r²SCAN+rVV10 run on hydroxylated α-cristobalite SiO₂(101) with 4.9 single silanols per nm², etch step (*O)2SiF2 + H(g) → (*O)SiHF2 + *O• (H• breaking the Si-O back bond, from the Si side; once the site has reacted with 1 HF), 1.63 nm² supercell finished: Bader charge of the reacting O at the TS = -1.21 e, Bader charge of the reacting Si at the TS = 3.29 e, Bader charge of the reacting H at the TS = -0.61 e